{"compound": "ScTeBr", "space_group": "Pmmn", "method": "r2SCAN+D4", "density [g/cm³]": 4.56, "energy above competing phases [meV/atom]": 23}
{"compound": "tetragonal cobalt(II) selenide", "method": "PBE", "largest atomic moment [μB]": 0.07, "magnetisation [T]": 0.03, "size of the spin polarisation at Fermi level [%]": 12, "lead of parallel spins over the best other order [meV per magnetic atom]": 1}